Calculated properties

[DFT-HSE06] IrCo₄Ag₃ (P3m1), (112̄0) surface plane, d_slab = 6.7 Å: work function = 4.18 eV
[GAM] Zr₃Mn₂Zn (P4/mmm), (101) surface plane, d_slab = 12.1 Å: density of states within about 0.2 eV of the Fermi energy = 1.161 states/eV per atom, spin polarization around the Fermi energy = -20.41 %, largest on-site spin moment = 3.937 μ_B
[DFT-PBEsol] SnSi₅CGe₅ (Pmm2), point defect C_Sn×, supercell of 48 atoms: density of states within about 0.4 eV of the Fermi energy = 0.122 states/eV per atom
[DFT (LDA)] K₂HN₃C₃O₃ (Cmcm), point defect Hᵢ×, 24-site supercell, all Δμ = 0 relative to the elemental phases (remark: doubtful: it includes the strain energy of another functional's geometry): E_f = 1.58 eV
[DFT-PBEsol] CdSiPAs (Cc), (010) surface plane, d_slab = 8.1 Å: surface energy σ = 0.71 J/m²
[HSE03] Sr2NiCu3Si2 (P3m1), (11-20) surface, 4.1 Å film (remark: doubtful: it includes the strain energy of another functional's geometry): surface energy σ = 1.01 J/m²
[DFT-r2SCAN] Rb₄Zn₂PbSn (Amm2), point defect V_Rb× (site 1 of 2), supercell of 32 atoms (remark: doubtful: the moment doesn't fit the electron count, so bands are partly filled on this k-mesh): total magnetic moment per cell = 0.750 μ_B, largest on-site spin moment = 0.086 μ_B
[DFT-PBEsol] CaIrIn₄ (Pmma), (001) surface plane, d_slab = 7.4 Å: surface energy σ = 0.96 J/m²